DFT results

| compound | system | method | center-to-ligand As-Br separation [Å] | θ_Br-As-Br [deg] |
|---|---|---|---|---|
| gaseous AsBr2 | name: arsenic dibromide | ωB97X-D3(BJ) | 2.301 | 100 |